bare Ru(0001) vs. hydroxylated monoclinic ZrO₂(1̄11) (4.5 bridging OH nm⁻²), initial uptake of bis(ethylcyclopentadienyl)ruthenium after the inhibitor bis(dimethylamino)dimethylsilane (100 Pa; a full layer wherever it stays), precursor pressure at the surface 10 Pa | transition-state theory on optB88-vdW//r2SCAN+rVV10 (no better than guessing on published processes) (remark: r2SCAN+rVV10 missed its lab check on sticking probabilities; first steps on ideal surfaces, not a film's selectivity; this approach missed its lab check on selectivity; uptake on Ru(0001) is rough; uptake on ZrO2 may be too low) | log10(R_Ru(0001)/R_ZrO₂) for uptake at 150 °C 60.8 | log10(R_Ru(0001)/R_ZrO₂) for uptake at 250 °C 49.2